Simulation summary

r2SCAN + T-matrix and Boltzmann transport gives a ruthenium substitutional on zinc in zinc oxide ZnO ([defect] = 1×10²⁰ cm⁻³, q = +2, ignoring scattering from mobile carriers) (remark: this method missed its lab check on dopants that give free carriers; the longest shear waves are probably too slow) a mean phonon-defect scattering rate from the mass change alone (0.5 THz) of 0.0038 ns⁻¹ and a mean phonon-defect scattering rate from the mass change alone (1 THz) of 0.062 ns⁻¹.
PBEsol (partly with r2SCAN force constants) + T-matrix and Boltzmann transport gives a cerium substitutional on gallium in monoclinic Ga2O3 (octahedral Ga position, defect charge +1, N_defect = 1 x 10^20 cm^-3, carrier scattering of phonons omitted) (remark: the same calculation in r2SCAN missed its lab check on dopants that give free carriers) a mean phonon-defect scattering rate from the mass change alone (1.5 THz) of 0.67 ns⁻¹, a mean phonon-defect scattering rate from the mass change alone (2 THz) of 3.4 ns⁻¹, a mean phonon-defect scattering rate from the mass change alone (3 THz) of 36 ns⁻¹, a mean phonon-defect scattering rate from the mass change alone (4 THz) of 38 ns⁻¹ and a mean phonon-defect scattering rate from the mass change alone (6 THz) of 16 ns⁻¹.